Calculated properties

Compound & Symmetry & Functional & Remark & Result & lab value \\
\hline
Fe4Ti3P4 & Immm & r2SCAN & - & field gradient Vzz (Fe) -1.30 ×10²¹ V/m²; field gradient's asymmetry (Fe) 0.93 & - \\
GaRhNiLaP & P4/nmm & r2SCAN & - & reflectance (450 nm) 45 %; reflectance (550 nm) 49 %; reflectance (633 nm) 52 %; reflectance (650 nm) 53 % & - \\
ScGdO2 & R-3m & r2SCAN & - & bulk modulus 120 GPa & - \\
Sn2Pd9V & P4/mmm & r2SCAN & - & shear modulus 66.7 GPa; Young's modulus 177 GPa; Poisson ratio 0.33; density 11.1 g/cm³; hydrostatic bulk modulus 171 GPa; universal anisotropy index 0.30 & - \\
Co3Hf2Sc & P4/mmm & r2SCAN & - & formation energy -0.40 eV/atom & - \\
Mo2FeTlO8 & P-3m1 & r2SCAN+U & - & magnetic moment 0.00 μB/atom & - \\
C11H12Cl2 & P-1 & r2SCAN+rVV10 & - & electron density of states mass 4.1 m_e; effective density of conduction states at 300 K 2.1e+20 per cm³; distance to the next conduction band 0.09 eV; hole mass 2.9 m_e; hole density of states mass 3.9 m_e; effective density of valence states at 300 K 1.9e+20 per cm³ & - \\
fibrous red phosphorus (P) & - & r2SCAN+rVV10 & - & bulk modulus 21 GPa & P (red): bulk modulus = 10.9 GPa (298 K) \\
PuRbBrCl3 & C2/m & r2SCAN+U & - & volume 32.0 Å³/atom & - \\
Mo2Zn3O9 & P2_1/m & GW (G0W0 from r2SCAN) & - & theoretical least direct gap 5.53 eV; quasiparticle weight at valence top 0.77; quasiparticle weight at conduction bottom 0.79; theoretical band gap with spin-orbit coupling 5.45 eV; theoretical least direct gap with spin-orbit coupling 5.53 eV & - \\
Ga3Ni2Mg4 & C2/m & r2SCAN & - & elastic constant (C11) 107 GPa; elastic constant (C12) 52.0 GPa; elastic constant (C13) 40.7 GPa; elastic constant (C22) 171 GPa; elastic constant (C23) 53.6 GPa; elastic constant (C33) 116 GPa & - \\
ZnAuIr & P4/nmm & HSE06 & - & theoretical band gap 0.00 eV & - \\
C10H10BrClN2OS & P-1 & r2SCAN+rVV10 shifted to the HSE06 gap & - & onset of direct absorption at 1 per μm 3.38 eV; theoretical onset above band gap 0.08 eV; onset of direct absorption at 10 per μm 3.45 eV; direct absorption at 589 nm 0.00 per μm; efficiency of an ideal solar cell 0.5 μm thick by direct absorption 1.8 % & - \\
AlLa2SrN & P4/mmm & r2SCAN+rVV10 & - & mean Bader basin volume (Sr) 19.8 Å³; mean Bader basin volume (La) 26.0 Å³; mean Bader basin volume (Al) 46.1 Å³; mean Bader basin volume (N) 16.4 Å³ & - \\
Sr2Ni6B & Fm-3m & r2SCAN & - & plasma frequency 3.41 eV; rms Fermi velocity 4.57 ×10⁵ m/s; resistivity times mean free path 22.2 ×10⁻¹⁶ Ω m² & - \\
Zn2AgMg & Pmmn & r2SCAN & - & nearest neighbours (Zn–Zn) 2.74 Å; nearest neighbours (Ag–Zn) 2.75 Å; nearest neighbours (Mg–Ag) 2.79 Å & - \\
LaYTeO6 & P-31c & r2SCAN & - & bulk modulus 124 GPa & - \\
pyrochlore V2Yb2O7 & - & r2SCAN+U & One compound that might be among its lowest competing phases, Yb2V3O9 (structure by analogy, space group P1, with 28 atoms in its primitive cell), went uncalculated, so the energy above the hull may be too low & energy above hull 23 meV/atom & - \\
CaHf7O15 & P-1 & r2SCAN & - & electron effective mass 6.00 m_e & - \\
Sc4P2SeS & I-4m2 & r2SCAN & - & colour CIELAB (L*) 57; colour CIELAB (a*) -3; colour CIELAB (b*) -6; colour CIELAB (C*) 7 & - \\
Sc2TaNbC4 & P2/m & r2SCAN & - & bulk modulus 239 GPa & - \\
Ni2SmP2 & I4/mmm & r2SCAN & - & bulk modulus 149 GPa & - \\
SnRuMn2 & I-4m2 & r2SCAN & - & plasma frequency 3.37 eV; rms Fermi velocity 4.47 ×10⁵ m/s; resistivity times mean free path 21.1 ×10⁻¹⁶ Ω m²; lowest plasma frequency 3.24 eV; highest plasma frequency 3.62 eV; resistivity times mean free path along best axis 17.8 ×10⁻¹⁶ Ω m² & - \\
Pd4La2GeAs3 & P-4m2 & r2SCAN & - & permittivity at 633 nm (ε1) 2.8; permittivity at 633 nm (ε2) 14 & - \\